## rutile GeO2, clean (110) surface, ordered monolayer of the alcohol C18H38O (R-OH → RO* + H*, R = octadecyl, H* on a surface anion), surface density 2.8 molecules per nm², 1 in each cell
optB88-vdW on rev-vdW-DF2 geometries results
remark: this kind of calculation missed its lab check; sensitive to the slab's thickness; such changes were mostly too negative
work function shift ΔΦ on coating (vacuum-level step, excluding band bending): -1.46 eV